Calculated properties

| Crystal | Space group | Theory | Magnetic moment [μ_B/atom] |
|---|---|---|---|
| V6Fe7 | R-3m | DFT (r2SCAN) | 0.61 |